At the r2SCAN+rVV10 level, a neutral missing Se atom in tetragonal Cd2TeSe (P-4m2) (under selenium-rich conditions) shows an energy of formation of 3.02 eV.
According to r2SCAN+rVV10, a neutral missing Zn atom in tetragonal MgZnSe2 (P-4m2) (under zinc-rich conditions) has an energy of formation of 4.27 eV.
According to r²SCAN, a neutral missing Sr atom in rhombohedral Sr7Nb6O21 (R-3) (lattice site 3a (0 0 0), μ_Sr at the Sr-rich limit) has an energy of formation of 3.01 eV.
According to r²SCAN, a neutral Co vacancy in CoNi3Si8 (Pm-3m) (Co-rich) has an energy of formation of 3.51 eV.
At the r²SCAN level, a neutral missing Y atom in B1 YSe (under yttrium-rich conditions) shows an energy of formation of 0.45 eV.
According to r²SCAN, a neutral missing Si atom in hexagonal Ba2NiSi3 (P-62m) (Wyckoff position 6k (0.22, 0.54, 0.5), Si-rich limit) has an energy of formation of 1.30 eV.
According to r²SCAN, a neutral missing Ge atom in trigonal GeSi7O16 (P3121) (under germanium-rich conditions) has an energy of formation of 10.94 eV.
At the r²SCAN level, a neutral missing N atom in cubic HfTi3N4 (Pm-3m) (Wyckoff position 1b (0.5, 0.5, 0.5), in the N-rich limit) shows an energy of formation of 2.80 eV.